Calculated properties

At the DFT-PBE level, MgCdZnTe3 (space group Imm2) shows a hole mass (harmonic mean over directions) of 0.261 m_e.

At the DFT-PBEsol level, HfSnSi2O8 (space group I-4m2) shows a hole mass (harmonic mean over directions) of 2.230 m_e, a shear modulus (Hill average) of 99.85 GPa, a Young's modulus (Hill average) of 259.7 GPa, an elastic constant C11 of 398.9 GPa, an elastic constant C12 of 63.40 GPa and an elastic constant C13 of 148.2 GPa.